First-principles data

With HSE06-D3(BJ)//r2SCAN+rVV10, we obtain for the reaction O-Zr(NMe2)3* + H2S → O-Zr(NMe2)2(SH)* + HNMe2 (co-reactant's ligand exchange; following O-H* + Zr(NMe2)4 → O-Zr(NMe2)3* + HNMe2; the grafted Zr is bonded to one O and one OH of the surface) on (101) surface of α-cristobalite SiO2 with 4.9 Q³ silanols per nm² (1.63 nm² supercell) (remark: the starting surface has a lower form) a lowest unoccupied eigenvalue of the final-state slab (E_vac = 0, any gas-phase product removed) of -1.23 eV. With binary-encounter-Bethe (BEB) theory on G0W0 levels//ωB97X-D3(BJ), we obtain for gaseous nBuNH2 (name: butylamine) (remark: not checked against measurements) a total electron ionization cross section at 10 eV of 0.0598 Å², a total electron ionization cross section at 12 eV of 0.305 Å², a total electron ionization cross section at 15 eV of 1.63 Å², a total electron ionization cross section at 20 eV of 4.83 Å², a total electron ionization cross section at 30 eV of 9.66 Å² and a total electron ionization cross section at 50 eV of 13.6 Å². With r2SCAN meta-GGA, we obtain for interstitial H (charge -1; with two electrons trapped on metals) in amorphous In-Ga oxide (In:Ga = 1:2) (remark: not checked against measurements; a learned potential made the glass; without the cell's charged background, about 0.2 eV higher per unit of positive charge; with the core hole its sign may differ; some sites may ionize in a larger cell; some sites aren't minima in HSE06; most sites include a lasting rearrangement of the glass; most sites are probably less stable than at charge +1) an initial-state O 1s core-level shift (CLS) in binding energy versus the same atoms in the pristine host, averaged first over non-OH O within a 4 Å radius of the defect and then over 33 defect sites of -0.03 eV, a lowest of 33 per-site averages of the initial-state O 1s XPS binding energy shift for non-hydroxyl oxygen within 4 Å of the defect, with respect to the same atoms in its absence of -0.24 eV and an initial-state O 1s BE shift (avg. over non-OH O within 4 Å of the defect vs. same atoms without it, max. of 33 sites) of 0.21 eV. With PBEsol on HSE06 geometries, we obtain for a Fe(Ga)-Ca(Ga) pair in beta-gallium sesquioxide (C2/m) (charge +1, spin 3/2, on the Ga site with 6 O at a mean 2.00 Å and the Ga site with 6 O at a mean 2.00 Å, about C1 symmetry, nucleus: Ga with 6 O at 1.91 to 2.11 Å, 3.06 Å from the atom with the most spin) (remark: the ground state is unsure; the isotropic part lacks core polarization) a Fermi contact term for ⁶⁹Ga of 2.46 MHz and an anisotropic part (A∥ − a_iso)/2 of the ⁶⁹Ga hyperfine interaction of 0.86 MHz. Calculations on a C atom (in C8H23N2Si; bonded to 3 H and C; 4.0 Å above the adsorbate-free surface's top heavy atom; one of 2 alike) of reacted SiH2(NEt2)2 (turned into C8H23N2Si (with H from the slab, on Ru)) on Ru(0001) fully covered with fcc-site H (coverage 0.63 × 10¹⁴ cm⁻²) with RPBE ΔSCF on r2SCAN+rVV10 geometries (remark: its lab check passed, but had no case like this; other products may be lower; the hole is probably overscreened in this small cell) yield a BE(C 1s) relative to the Fermi edge with single-line experimental calibration of 285.81 eV. With RPBE//rev-vdW-DF2, we obtain for the reaction Ir(CH2CHCH)* → Ir* + CH2CHCH* on Al/Ir-terminated IrAl(110) precovered with 5.9 Al(CH3) per nm² (1.02 nm² cell) (remark: the layer rearranges into a higher form than its reference, and a lower one may exist; an adsorbed state may be short-lived; the saddle is mainly another motion than the bond's breaking) a forward activation barrier from the adsorbed reactant of 2.01 eV. Calculations on the reaction Zr(CH3COO)4* → Zr vacancy + Zr(CH3COO)4(g) at a top Zr atom (originally bonded to 6 F; already out on the surface, 6.4 Å from its lattice site) on fluorinated m-ZrO2(-111), F areal density 18.0 × 10¹⁴ cm⁻² (reconstructed surface, 1.33 nm² cell) with RPBE//r2SCAN+rVV10 (remark: not checked against measurements; includes a rearrangement of the surface; the surface has many rebuilt forms, and lower ones may exist; the surface is metastable, as it has a lower form) yield an E_des(etch product) of 0.53 eV. With r2SCAN + Kubo-Greenwood on PBEsol geometries, we obtain for randomly distributed substitutional S on N sites in zirconium(III) nitride (ZrN) (Fm-3m) (12.0 defects per 100 lattice sites, i.e. 24% of the N sublattice, static lattice, directionally averaged) a residual electrical resistivity of 49.7 μΩ·cm and a ρ_res/c (c = defect concentration) of 4.1 μΩ cm per % of sites. With HSE06 ΔSCF on r2SCAN+rVV10 geometries, we obtain for an O atom (in COS; bonded to C, and to Hf of the surface; accepting an H bond from O) of reacted COS (turned into CHO2S (with OH from the slab, on Hf)) on monoclinic HfO2(-111) hydroxylated to 2.3 bridged and 2.3 terminal OH groups/nm² (coverage 0.76 × 10¹⁴ cm⁻²) (remark: its lab check passed, but had no case like this; other products may be lower) an O 1s BE (vs. E_vac of the adsorbate-free surface, one-point calibration to experiment) of 537.51 eV and a binding energy offset of the oxygen 1s photoemission peak from the substrate's own peak of 2.32 eV. Calculations on the reaction ScBr3* → ScBr2* + Br* on Al/Sc-terminated Al3Sc(111) precovered with 10.3 Sc per nm² (1.16 nm² cell) with rev-vdW-DF2 (remark: this method missed its lab check on clean surfaces' barriers; an adsorbed state may be short-lived; it may split as it lands) yield a forward activation barrier from the adsorbed reactant of 0.29 eV. With HSE06 hybrid DFT, we obtain for a Ti(Si)-P(C) pair in 4H-carborundum (4H polytype, charge 0, spin 1/2, on the quasi-cubic site of C and the quasi-cubic site of Si, about Cs symmetry, nucleus: Ti with 4 C at 1.97 to 2.40 Å, 1 P at 2.36 Å and 1 Si at 2.63 Å, part of the defect and with the most spin) (remark: transition-metal guests' couplings missed their lab check; not fully relaxed; much of the isotropic part may be the PAW potential's error; the orbital term is left out, and may be large) a principal value of A(⁴⁷Ti) with the smallest magnitude of 17.8 MHz, a principal titanium-47 hyperfine parameter of intermediate magnitude of 18.0 MHz, a principal value of A(⁴⁷Ti) with the largest magnitude of 52.0 MHz and a core contribution to A_iso(⁴⁷Ti) of 40.6 MHz. Calculations on an O atom (bonded to 2 Ga at 1.82 to 2.10 Å, 1 Zn at 2.01 Å and 1 In at 2.24 Å; 4.6 Å from the defect's centre; 4.6 Å into the amorphous InGa3Zn2O8 from the interface) at an O vacancy (charge +2; 6.5 Å into the amorphous InGa3Zn2O8 from the interface) in a stack of amorphous Al2O3 film on amorphous InGa3Zn2O8 with r2SCAN ΔSCF on HSE06 geometries (remark: atoms' shifts narrowly missed their lab check; one small model of the interface; includes a wider rearrangement of the stack; atoms move off their sites) yield an O 1s chemical shift relative to the same atom in the absence of the defect of 0.83 eV. With rev-vdW-DF2//r2SCAN+rVV10, we obtain for the etch step (*Si)SiCl3 + Cl(g) → *Si• + SiCl4(g) (Cl• breaking the last Si-Si back bond; once the site has reacted with 2 Cl2) on Si0.5Ge0.5(100)-(2×1) with one Cl per dimer atom (initial coordination shell of one Si at the site: 3 Cl at 2.05, 2.06 and 2.06 Å, 1 Si at 2.46 Å, supercell area 1.22 nm²) (remark: not checked against measurements; includes the strain of a crowded layer; one random arrangement of the alloy; without the halogen atom's spin-orbit coupling) a binding energy of the reactant on the surface before reaction (negative if bound) of -0.50 eV, a ΔE (separated reactants → separated products) of -3.80 eV and an energy of the adsorbed products relative to the separated reactants, before desorption of -4.10 eV. Calculations on the band of the Zn-C stretch of CH2 bonded to C and Zn (mixed with the Ga-O stretch of O bonded to Ga, In and Zn; one mode per cell) at the reacting site before the step O-H* + O-ZnEt* → (O)2Zn* + C2H6 (earlier: ZnEt2 binds at O-H and loses Et as C2H6) on a-InGaZnO4 (6.9 OH/nm²) (cell area 1.2 nm²) with DFT (PBEsol) (remark: one small patch, and a learned potential made the glass) yield an average length of the stretching bonds of 1.922 Å. With PBEsol (partly with r2SCAN force constants) + T-matrix and Boltzmann transport, we obtain for Sc on Al's site in α-Al2O3 (R-3c) (charge -1, 1 unpaired electron, no free-carrier scattering, 1e20 defects/cm³, averaged over directions) (remark: the same calculation in r2SCAN missed its lab check on dopants that give free carriers; the defect's scattering is probably a little low; leaves out scattering by the defect's spin or reorientation; sensitive to a small gap between the defect's levels) a relative reduction in κph (300 K) of 14 % and a defect-induced thermal resistivity at room temperature of 4.6 m K/kW. With HSE06 ΔSCF on r2SCAN+rVV10 geometries, we obtain for a C atom (in a molecule with no bond to the surface; bonded to O and 2 C) of intact adsorbed acetone on Si(100)(2×1) with 0.5 ML OH and 0.5 ML H paired on each dimer, with OH confined to one side of the row (coverage 0.85 × 10¹⁴ cm⁻²) (remark: not checked against measurements; the surface is metastable, as it has a lower form; at best metastable, as a reacted form is lower; less sure, as electrons probably drifted into a level that the hole pulls down; a charge-transfer final state, so the main line may lie higher) a core-level C 1s binding-energy shift (relative to C bonded to O and 2 C in gaseous acetone) of -1.55 eV.